Simulation summary

Within DFT (r2SCAN), NaIO2F2 [Cmcm] is found to have a frequency of the highest phonon mode of 884 cm⁻¹, a highest long-wavelength LO phonon frequency ωLO of 884 cm⁻¹, a phonon band center of 287 cm⁻¹, a Debye temperature ΘD based on the mean phonon frequency ⟨ω⟩ of 551 K, a largest phonon band gap of 263 cm⁻¹ and a zero-point vibrational energy (ZPVE) of 53.4 meV/atom.